{"formula": "hexagonal MnLuO₃", "sg": "P6₃cm", "xc": "DFT-PBEsol", "lattice constant a [Å]": 5.951, "lattice constant c [Å]": 11.368, "measured": "a = 6.042, c = 11.37 Å (hexagonal, MnLuO3 type, 298 K, cooled from 1100 °C, X-ray diffraction)"}
{"formula": "ScCl₃", "sg": "R3̄", "xc": "DFT-PBE", "lattice constant a [Å]": 6.489, "lattice constant c [Å]": 20.397, "measured": "a = 6.384, c = 17.78 Å (BiI3 type)"}